Simulation summary

Task: estimate the LDA result for a neutral zirconium monovacancy (V(Zr)) (11-fold site) in Zr6SnBi2 (space group No. 157) (27 atoms per supercell, pure elements as reference) (remark: doubtful: it includes the strain energy of another functional's geometry).
Answer: formation energy 2.19 eV

Q: What does r²SCAN give for ordered Hf0.5Ti0.5SeTe (space group No. 164)?
A: The density of states within about 0.4 eV of the Fermi level is 0.441 states/eV per atom.

Task: estimate the HISS result for tetragonal NaAlH4(101) (4.5 Å thick film) (remark: doubtful: it includes the strain energy of another functional's geometry).
Answer: surface energy 0.16 J/m2

Task: estimate the rMS-RPBEl result for the (001) surface of NbPt8 (space group I4/mmm) (7.8 Å film) (remark: doubtful: it includes the strain energy of another functional's geometry).
Answer: surface energy 2.34 J/m2

Task: estimate the PBEsol result for substitutional phosphorus on the antimony site (P(Sb)) in pyrochlore Ca2Sb2O7 (1 of 8 replaced).
Answer: substitution energy -0.72 eV

Task: estimate the HSE06 result for a neutral H interstitial in LaAgOSe (space group P4/nmm) (32-atom cell).
Answer: theoretical widest gap near the Fermi level 2.043 eV and theoretical gap between filled and empty levels 0.000 eV

Task: estimate the PBEsol result for Cs3ClBr2(10-10) (space group No. 164) (4.3 Å thick film).
Answer: surface energy 0.20 J/m2

Q: What does rev-vdW-DF2 give for a sheet of SnHgSe2 (space group No. 160) (1 monolayer)?
A: The hole mass (harmonic mean over directions) is 0.141 m_e.